According to PBEsol, NbCu3 in Pm-3m has a lowest optical phonon at the zone centre (negative if imaginary) of 91.19 cm⁻¹.
According to rev-vdW-DF2, InAlSb2 in R3m (+1% biaxial strain in the (0001) plane) has a lowest optical phonon at the zone centre (negative if imaginary) of 39.35 cm⁻¹.
According to PBEsol, Nb3WAl2C2 (niobium tungsten aluminum carbide) in P3m1 has a lowest optical phonon at the zone centre (negative if imaginary) of 77.35 cm⁻¹.
According to r²SCAN, double perovskite Ba2UZnO6 (biaxially strained by +4.5% in the (001) plane, cell otherwise fixed) has a lowest optical phonon at the zone centre (negative if imaginary) of -51.36 cm⁻¹, a mean electronic relative permittivity of 4.378 and a long-wavelength refractive index (mean over directions) of 2.092.
According to SevenNet-0 (machine-learned potential), the Ti-Mo-Ir-Co compound TiMoIr2Co4 in Amm2 has a lowest optical phonon at the zone centre (negative if imaginary) of 64.51 cm⁻¹.
At the PBEsol level, Al3P2As in P3m1 shows a lowest optical phonon at the zone centre (negative if imaginary) of 74.32 cm⁻¹, a mean electronic relative permittivity of 8.702, a long-wavelength refractive index (mean over directions) of 2.950 and a birefringence (extraordinary less ordinary index) of -0.001.
According to HSEsol, the Ba-Ag-Mg-Al compound Ba2AgMg4Al3 in P-4m2 has a lowest optical phonon at the zone centre (negative if imaginary) of -52.92 cm⁻¹.
At the SevenNet-0 (machine-learned potential) level, CoPd2Sb8 (cobalt palladium antimonide) in P-1 (remark: doubtful: it relaxed to a cell whose proportions differ from the given one's by over 8%) shows a lowest optical phonon at the zone centre (negative if imaginary) of 36.90 cm⁻¹.
At the GAM level, ordered Ga0.25Al0.75P in Pmm2 (+1.5% isotropic strain within the (100) plane) shows a lowest optical phonon at the zone centre (negative if imaginary) of 115.3 cm⁻¹, a mean electronic relative permittivity of 7.873 and a long-wavelength refractive index (mean over directions) of 2.806.
According to SevenNet-l3i5 (machine-learned potential), Ni5FeCo4 in P4/mmm has a lowest optical phonon at the zone centre (negative if imaginary) of 98.78 cm⁻¹.
According to r²SCAN, PbZn3Te4 in I-42m has a lowest optical phonon at the zone centre (negative if imaginary) of 32.64 cm⁻¹.
At the MACE-MPA-0 (machine-learned potential) level, GeBi2Te4 in I-4m2 shows a lowest optical phonon at the zone centre (negative if imaginary) of -89.48 cm⁻¹.
According to PBEsol+SOC, the Mg-Ta-Rh compound MgTaRh2 in P4/mmm (remark: doubtful: it relaxed to a cell whose proportions differ from the given one's by over 8%) has a lowest optical phonon at the zone centre (negative if imaginary) of 126.8 cm⁻¹.
At the PBEsol level, Ca3ZnO4 (calcium zinc oxide) in Amm2 shows a lowest optical phonon at the zone centre (negative if imaginary) of 57.82 cm⁻¹, an onset of strong absorption (10 per μm) of 3.522 eV, a reflectance at 589 nm of 11.64 %, a refractive index at 589 nm of 2.036, an extinction coefficient at 589 nm of 0.000 and a refractive index at 193 nm of 2.152.
According to PBEsol, LaLuO3 (lanthanum lutetium oxide) in P3m1 (+1.5% axial strain along [11-20] at fixed cross-section) has a lowest optical phonon at the zone centre (negative if imaginary) of 97.24 cm⁻¹, a mean electronic relative permittivity of 4.766 and a long-wavelength refractive index (mean over directions) of 2.183.
According to PBEsol, Ca2LaYMg4Si4 in C2/m has a lowest optical phonon at the zone centre (negative if imaginary) of 37.22 cm⁻¹.
At the PBEsol level, ZrPo in P63/mmc shows a lowest optical phonon at the zone centre (negative if imaginary) of 79.00 cm⁻¹.
At the SG4 level, In5Ga2Sb7 (indium gallium antimonide) in R3m shows a lowest optical phonon at the zone centre (negative if imaginary) of 18.95 cm⁻¹.
At the PBEsol level, the Ti-Fe-Al compound TiFe2Al in P4/mmm (-2.25% isotropic strain within the (100) plane) shows a lowest optical phonon at the zone centre (negative if imaginary) of 206.2 cm⁻¹.
According to PBEsol, LuNi2TaO6 (lutetium nickel tantalum oxide) in R3 has a lowest optical phonon at the zone centre (negative if imaginary) of 128.6 cm⁻¹.
At the PET-OMat-S (machine-learned potential) level, RbTlCu2H4 (rubidium thallium copper hydride) in F-43m shows a lowest optical phonon at the zone centre (negative if imaginary) of 63.18 cm⁻¹.
At the EAM (force field) level, the W-Mo-Ni compound W2Mo2Ni in P1 shows a lowest optical phonon at the zone centre (negative if imaginary) of 128.4 cm⁻¹.
At the PET-OMat-S (machine-learned potential) level, ScMn2 in Fd-3m shows a lowest optical phonon at the zone centre (negative if imaginary) of 135.1 cm⁻¹.
At the PBEsol level, Pt2PdFe3 in P3m1 shows a lowest optical phonon at the zone centre (negative if imaginary) of -88.49 cm⁻¹.